Simulation summary

[Boltzmann equation in r2SCAN+rVV10, with Mg's mass set to 112.4] CdMg2Te3 (Imm2, #44), temperature: 300, mass of: Mg, mass: 112.4: share of the lattice thermal conductivity that is tunnelling between modes at 300 K by the Boltzmann equation in r2SCAN, with one element's mass changed = 1.61 %, share of the heat-carrying phonons' scattering that is by four-phonon collisions at 300 K by the Boltzmann equation in r2SCAN, with one element's mass changed = 24.0 %, free path beyond which half of the heat is carried at 300 K by the Boltzmann equation in r2SCAN, with one element's mass changed = 146.9 nm, lattice thermal conductivity along a at 300 K by the Boltzmann equation in r2SCAN, with one element's mass changed = 6.62 W/(m K), lattice thermal conductivity along b at 300 K by the Boltzmann equation in r2SCAN, with one element's mass changed = 6.15 W/(m K), lattice thermal conductivity along c at 300 K by the Boltzmann equation in r2SCAN, with one element's mass changed = 6.07 W/(m K)
[r2SCAN with independent particles and HSE06's gap] AsSe2 (C2): spread of the onset of absorption between polarisations = 0.33 eV, electronic permittivity by independent particles = 10.04, limiting solar efficiency of a film 30 nm thick = 11.5 %, absorption coefficient at 589 nm = 6.36 per μm
[r2SCAN] Y3IrO6 (R-3): lattice thermal conductivity along a at 300 K by the Boltzmann equation in r2SCAN = 9.50 W/(m K), lattice thermal conductivity along b at 300 K by the Boltzmann equation in r2SCAN = 9.50 W/(m K), lattice thermal conductivity along c at 300 K by the Boltzmann equation in r2SCAN = 6.56 W/(m K), free path beyond which half of the heat is carried at 300 K by the Boltzmann equation in r2SCAN = 67.1 nm, mean lattice thermal conductivity with one isotope of each element at 300 K by the Boltzmann equation in r2SCAN = 8.53 W/(m K), share of the heat-carrying phonons' scattering that is by four-phonon collisions at 300 K by the Boltzmann equation in r2SCAN = 4.0 %
[r2SCAN] Pd3ScSn (Cmcm, #63): energy of formation = -0.81 eV/atom
[r2SCAN] AlFe3Sc2 (21-30) surface (P63/mmc, #194): surface energy = 2.00 J/m2
[r2SCAN] Ga3Sc5 (11-1) surface (C2/m, #12): surface energy = 1.49 J/m2
[phonons alone in r2SCAN, at 300 K] HfIr4Mg3 (P4/mmm, #123): mean free path of electrons at 300 K in r2SCAN = 27.0 nm
[r2SCAN] ordered Zr0.25Ti0.75N (R-3m, #166): bulk modulus = 282 GPa
[r2SCAN] Ba3P2S8 (barium orthothiophosphate) (P-3m1, #164), (0001) surface: surface energy = 0.32 J/m2
[Boltzmann equation in r2SCAN+rVV10] chalcopyrite zinc silicon arsenide: share of the lattice thermal conductivity that is tunnelling between modes at 300 K by the Boltzmann equation in r2SCAN = 0.71 %, ratio of the best direction's lattice thermal conductivity to the worst's at 300 K by the Boltzmann equation in r2SCAN = 1.10, lattice thermal conductivity in its worst direction at 300 K by the Boltzmann equation in r2SCAN = 21.30 W/(m K), mean width of the phonons, as a share of their frequency, at 300 K by the Boltzmann equation in r2SCAN = 0.44 %, mean lattice thermal conductivity at 300 K by the Boltzmann equation in r2SCAN = 22.78 W/(m K); vs measured: thermal conductivity = 0.14 W/(cm K), or 14 W/(m K) (300 K)
[r2SCAN+rVV10] rucklidgeite (PbBi2Te4) (R-3m): lattice thermal conductivity along a at 300 K by the Boltzmann equation in r2SCAN = 1.53 W/(m K), lattice thermal conductivity along b at 300 K by the Boltzmann equation in r2SCAN = 1.53 W/(m K), lattice thermal conductivity along c at 300 K by the Boltzmann equation in r2SCAN = 0.73 W/(m K), free path beyond which half of the heat is carried at 300 K by the Boltzmann equation in r2SCAN = 20.0 nm, mean lattice thermal conductivity with one isotope of each element at 300 K by the Boltzmann equation in r2SCAN = 1.27 W/(m K), share of the heat-carrying phonons' scattering that is by four-phonon collisions at 300 K by the Boltzmann equation in r2SCAN = 10.2 %
[a fit to the RPA's screening (on r2SCAN's bands)] AgZn2InSe4 (I-42m): inverse range of the screening = 1.19 Å⁻¹
[r2SCAN+rVV10] stannite CdCu2SiTe4 (001) surface (I-42m, #121): surface energy = 0.45 J/m2
[r2SCAN+U] Bi2FeGaO6 (R3, #146), temperature: 300 (remark: without scattering by spins): lattice thermal conductivity in its best direction at 300 K by the Boltzmann equation in r2SCAN+U = 3.60 W/(m K), mean lattice thermal conductivity with one isotope of each element at 300 K by the Boltzmann equation in r2SCAN+U = 3.53 W/(m K), lattice thermal conductivity along a at 300 K by the Boltzmann equation in r2SCAN+U = 3.60 W/(m K), lattice thermal conductivity along b at 300 K by the Boltzmann equation in r2SCAN+U = 3.60 W/(m K), lattice thermal conductivity along c at 300 K by the Boltzmann equation in r2SCAN+U = 3.38 W/(m K)
[PBE0] CaPbO3 (calcium metaplumbate) (Pnma, #62): calculated band gap = 2.45 eV
[DD-RSH-CAM with spin-orbit coupling] CdO6Pb2Te (C2/c, #15): calculated band gap = 3.98 eV
[r2SCAN] hexagonal manganese antimonide: largest atomic moment = 3.88 μB, magnetisation = 1.00 T, size of the spin polarisation at Fermi level = 4 %, lead of parallel spins over the best other order = 80 meV per magnetic atom; vs measured: ordered moment = 3.3 μB (powder, for Mn, 293 K, form factor extrapolated to H = 0, neutron diffraction), saturation magnetisation = 0.89 T (293 K)
[r2SCAN] Hf2MnZn (P4/mmm, #123): energy of formation = -0.16 eV/atom
[r2SCAN] breathing pyrochlore Cr4InLiS8: volume = 18.9 Å³/atom
[DD-r2SCANH with spin-orbit coupling] MgZnS2 (Pna21): calculated band gap = 4.88 eV
[r2SCAN] Al4SiO8 (C2/m), (001) surface: surface energy = 1.23 J/m2
[r2SCAN] Ba2CoCu2O7Y (Ima2, #46): volume = 13.9 Å³/atom
[r2SCAN, with independent particles] Fe7Mn6 (R-3m, #166): film's extinction coefficient k at 193 nm = 1.97, film's refractive index n at 193 nm = 1.07
[r2SCAN] KBaBO3 (C2/m), (110) surface: surface energy = 0.49 J/m2
[HSE06+D3] ordered Cd0.25Zn0.75S (P-43m, #215): net moment = 0.00 μB/atom
[r2SCAN] B4CrTi (P6/mmm, #191): volume = 8.2 Å³/atom
[r2SCAN+U] AsMnNaO4 (Pnma, #62): density = 4.03 g/cm³, energy above competing phases = -38 meV/atom
[derived from AMSET without the carriers' screening of phonons (r2SCAN's bands fitted to HSE06's, with spin-orbit coupling), and from the phonons' Boltzmann equation (r2SCAN+rVV10)] MgZnTe2 (P-4m2): peak figure of merit with holes at 900 K for the lattice scaled from 300 K = 0.343
[r2SCAN] thortveitite-type cadmium pyrovanadate: shear modulus = 30 GPa, Young's modulus = 81 GPa
[r2SCAN] Sc3SbTe2 (Immm), (010) surface: surface energy = 0.44 J/m2
[HSE06] DyAlO3 (dysprosium aluminate) (Pnma, #62) (remark: 4f levels left out): calculated band gap = 7.47 eV
[r2SCAN] GeN3Sc4 (10-10) surface (P63/mmc, #194): surface energy = 1.44 J/m2